First-principles data

| formula | symmetry | case | theory | result |
|---|---|---|---|---|
| hexagonal PtRhLa | P-6m2 | - | r²SCAN | reflectance dip wavelength 420 nm; reflectance at the dip 53 % |
| tetragonal Mg5Sc | P4/mmm | - | r²SCAN | mean Sc Bader volume 19.7 Å³; mean Mg Bader volume 23.4 Å³ |
| tetragonal In15Mg4Sr | P4/mmm | - | r²SCAN | absorption cross section per unit volume of a small sphere in water from 400 to 700 nm 5.1 μm²/μm³; absorption cross section per unit volume of a small sphere in water from 700 to 1350 nm 1.0 μm²/μm³ |
| monoclinic Y6C3S | P21/m | - | r²SCAN | enthalpy of formation -0.78 eV/atom |
| orthorhombic C8H7N3S2 | P212121 | - | r2SCAN+rVV10 | electron effective mass for density of states calculations 5.2 m_e; conduction-band effective DOS at 300 K 3e+20 per cm³; gap to the next-higher conduction band 0.00 eV; hole effective mass 4.2 m_e; m*_DOS,h 5.9 m_e; N_V (300 K) 3.6e+20 per cm³ |
| Ti4PdAg | P4/mmm | - | r²SCAN | mean Ti Bader volume 13.5 Å³; mean Pd Bader volume 20.8 Å³; mean Ag Bader volume 21.9 Å³ |
| Ca6Zn2N | Fm-3m | - | r²SCAN | real relative permittivity (n² − k²) at 633 nm -2.4; absorptive part ε_2 of the complex permittivity for 633 nm light 9.0 |
| rhombohedral Al3MnY2 | R-3m | - | r²SCAN | N(E_F) 0.52 per eV per atom |
| Th2CP | R-3m | - | r²SCAN | width of the photon-energy range with hyperbolic dispersion 0.00 eV; avg. Im ε_inter for λ from 800 to 2500 nm 9.9 |
| monoclinic C10H6Ag2N10O6 | C2/c | - | r2SCAN+rVV10 | formation energy relative to the convex hull 545 meV per atom; E_coh 4.74 eV/atom; density 2.59 g/cm^3 |
| orthorhombic La4AsTe3 | Cmmm | - | r2SCAN+rVV10 | reflectance at 450 nm 23 %; reflectance at 550 nm 21 %; reflectance at 633 nm 14 %; reflectance at 650 nm 13 % |
| orthorhombic Sc5Si6 | Cmmm | - | r²SCAN | 3d orbital population per Sc atom (occupied states) 2.0; mean energy of the filled scandium 3d states measured from the Fermi level -1.96 eV; 3p orbital population per Si atom (occupied states) 3.1; mean energy of the filled silicon 3p states measured from the Fermi level -3.74 eV |
| tetragonal Zn7PtBa2 | P-4m2 | - | r²SCAN | DOS(E_F) (with SOC) 0.58 per eV per atom |
| orthorhombic Bi2In5Ca | Pbam | - | r2SCAN+rVV10 | theoretical E_g^SOC 0.00 eV |
| monoclinic GdK3As2S8 | C2/c | - | r2SCAN+rVV10 | magnitude of C_Q(As) 30.8 MHz; frequency of the uppermost As NQR line 15.4 MHz |
| stannite-type copper magnesium tin selenide | - | - | HSE | theoretical energy gap 0.96 eV |
| tetragonal TaCrCa2O6 | I4/m | - | r2SCAN+U | size of the spin moment per chromium atom with spin-orbit interaction included 2.37 μB |
| tetragonal YPbNaF6 | P42nm | - | r²SCAN | 2p orbital population per F atom (occupied states) 5.6; VBM-referenced center of mass of the occupied F 2p partial DOS -2.44 eV |
| Zr4GeSb7 | Pm | - | r²SCAN | 5s orbital population per Sb atom (occupied states) 1.6; mean energy of the filled antimony 5s states measured from the Fermi level -9.58 eV; 5p orbital population per Sb atom (occupied states) 3.4; mean energy of the filled antimony 5p states measured from the Fermi level -3.17 eV |
| tetragonal BiGa2Pd9 | P4/mmm | - | r²SCAN | real relative permittivity (n² − k²) at 633 nm -8.5; absorptive part ε_2 of the complex permittivity for 633 nm light 35 |
| Cs3Sb2Br9 | P-3m1 | 121Sb Mössbauer spectrum | r2SCAN+rVV10 | Sb IS vs. InSb -8.65 mm/s; antimony nuclear quadrupole coupling e²Qq 1.74 mm/s; V_zz at the Sb nucleus -3.96 ×10²¹ V/m²; Sb quadrupolar asymmetry parameter η_Q 0.00 |
| tetragonal Ga2InRuBa | P4/mmm | - | r²SCAN | absorption cross section per unit volume of a small sphere in water from 400 to 700 nm 10 μm²/μm³; absorption cross section per unit volume of a small sphere in water from 700 to 1350 nm 3.7 μm²/μm³ |
| orthorhombic CuYGeSe3 | Cmcm | - | r²SCAN | b-axis electron effective mass 0.26 m_e; electron effective mass along a 0.49 m_e; c-axis electron effective mass 0.88 m_e |
| tetragonal CuLaBaO4 | I4mm | - | r2SCAN shifted to the HSE06 gap | theoretical absorption onset relative to the band gap 0.02 eV; optical absorption edge at 10 μm⁻¹ (direct transitions only) 2.17 eV; linear absorption coefficient (direct transitions, 589 nm) 8.7 per μm; maximum theoretical PV efficiency for a 0.5-micrometer-thick absorber (direct absorption only) 23.9 % |